DFT results

Within harmonic transition-state theory on RPBE//rev-vdW-DF2, (CH₃)₂NNH₂* dissociation to CH₃N(CH₂)NH₂* + H* on CH₂CHCHCH₂/Ru(0001) with 2.0 CH₂CHCHCH₂ species/nm² (surface cell area 1.02 nm²) (remark: any barrier to entering the layer is left out; may be too fast, as any rise to the separated fragments isn't counted) is found to have a log10 of the reactive sticking probability at 300 °C, assuming no blocking by the layer of -13.3. the reaction Rh(C2H4)2(acac)* → Rh(CH3C(O)CHC(CH2)O)(C2H4)2* + H* on Rh(111) precovered with 10.2 H per nm² (1.57 nm² cell, acac: acetylacetonate) was studied in harmonic transition-state theory on optB88-vdW//rev-vdW-DF2 (remark: the same calculation in rev-vdW-DF2 missed its lab check on clean surfaces' barriers; any barrier to entering the layer is left out; may be too fast, as any rise to the separated fragments isn't counted), where its log10 of the reactive sticking probability at 300 °C, assuming no blocking by the layer equals 0.0.